Computed values

Compound & Symmetry & Case & experimental value & Theory & Result \\
\hline
In$_3$GaP$_3$Bi & No. 8 & - & - & revTPSS & reflectance at 589 nm 39.83 %; refractive index at 589 nm 3.994; extinction coefficient at 589 nm 1.269; refractive index at 193 nm 1.022; extinction coefficient at 193 nm 2.326 \\
AlB$_3$N$_3$Sb & No. 187 & on the lattice of AlB3N3As & - & r2SCAN+rVV10 & reflectance at 589 nm 21.77 %; refractive index at 589 nm 2.729; extinction coefficient at 589 nm 0.218; refractive index at 193 nm 2.110; extinction coefficient at 193 nm 1.745 \\
Al$_6$N$_3$P$_2$As & No. 25 & - & - & DFT-PBEsol & reflectance at 589 nm 24.61 %; refractive index at 589 nm 2.616; extinction coefficient at 589 nm 0.897; refractive index at 193 nm 1.841; extinction coefficient at 193 nm 2.540 \\
Ta$_3$SBr$_7$ & No. 8 & +3% uniaxial strain along [010] & - & rev-vdW-DF2 & reflectance at 589 nm 24.68 %; refractive index at 589 nm 2.936; extinction coefficient at 589 nm 0.317; refractive index at 193 nm 2.512; extinction coefficient at 193 nm 1.706 \\
TiPdGe & No. 62 & -1% biaxial strain in the (100) plane & - & DFT-r2SCAN & reflectance at 589 nm 54.90 %; refractive index at 589 nm 3.299; extinction coefficient at 589 nm 3.283; refractive index at 193 nm 1.646; extinction coefficient at 193 nm 1.951 \\
Mg$_2$Y$_3$ & No. 123 & at 1.5 GPa & - & optPBE-vdW & reflectance at 589 nm 56.76 %; refractive index at 589 nm 2.738; extinction coefficient at 589 nm 3.369; extinction coefficient at 193 nm 2.147 \\
CaYPd$_4$Si$_2$P$_2$ & No. 99 & +3% uniaxial strain along [110], other dimensions held & - & DFT-r2SCAN & reflectance at 589 nm 43.52 %; refractive index at 589 nm 2.472; extinction coefficient at 589 nm 2.335; refractive index at 193 nm 1.857; extinction coefficient at 193 nm 1.695 \\
YLuN2 & P-3m1 & at 8 GPa & - & DFT-PBEsol & reflectance at 589 nm 29.12 %; refractive index at 589 nm 2.841; refractive index at 193 nm 2.423; extinction coefficient at 193 nm 1.119 \\
NbCo2Si & Fm-3m & - & - & DFT-r2SCAN & reflectance at 589 nm 46.40 %; extinction coefficient at 589 nm 0.861; refractive index at 193 nm 1.741; extinction coefficient at 193 nm 2.380 \\
Ag5Al2 & I4/mmm & at 2.5 GPa & - & rSCAN & reflectance at 589 nm 67.20 %; refractive index at 589 nm 1.708; extinction coefficient at 589 nm 3.674; refractive index at 193 nm 1.004; extinction coefficient at 193 nm 1.300 \\
BaCrV$_2$O$_8$ & No. 164 & - & - & DFT-r2SCAN & reflectance at 589 nm 13.03 %; refractive index at 589 nm 2.120; extinction coefficient at 589 nm 0.130; refractive index at 193 nm 1.962; extinction coefficient at 193 nm 1.046 \\
Ag5GaAs & P4/mmm & - & - & DFT (LDA) & reflectance at 589 nm 58.79 %; refractive index at 589 nm 2.022; extinction coefficient at 589 nm 3.239; refractive index at 193 nm 1.071; extinction coefficient at 193 nm 1.556 \\
La$_4$NiPt$_3$Sn$_2$ & No. 8 & - & - & DFT-r2SCAN & reflectance at 589 nm 49.56 %; refractive index at 589 nm 2.953; extinction coefficient at 589 nm 2.792; refractive index at 193 nm 1.220; extinction coefficient at 193 nm 2.135 \\
Cd5S4Se & I4/m & - & - & DFT-PBEsol & reflectance at 589 nm 32.15 %; refractive index at 589 nm 3.607; extinction coefficient at 589 nm 0.199; refractive index at 193 nm 1.442; extinction coefficient at 193 nm 2.041 \\
Ta2O5 & C2/m & at 3 GPa & Ta2O5 (phase not stated) at ambient pressure: refractive index 2.28 (at 400 nm) & HSE06+BSE & reflectance at 589 nm 16.31 %; refractive index at 589 nm 2.355 \\
SrO2 & Pnma & +1.6% biaxial strain in the (001) plane, other dimensions held & - & TPSSh & reflectance at 589 nm 6.434 %; refractive index at 589 nm 1.680; extinction coefficient at 589 nm 0.000; refractive index at 193 nm 1.854; extinction coefficient at 193 nm 0.136 \\